With ωB97M-V/SMD//B3LYP-D4 with no outer waters, we obtain for aqueous [WO2(C2HO4)(C2O4)(H2O)]⁻ (distorted octahedral, singlet, ligand bound by 3 carboxyl O, protonated at carboxyl O; ligand, in any protonation state: oxalate) an intrinsic atomic orbital charge on W of 2.06 e, an intrinsic atomic orbital charge on the C2HO4 ligand of -0.55 e, an intrinsic atomic orbital charge on the C2O4 ligand of -1.28 e, a mean intrinsic atomic orbital charge per oxo ligand of -0.67 e, an intrinsic atomic orbital charge on the water ligand of 0.10 e and an intrinsic atomic orbital charge on the most positive H of 0.439 e.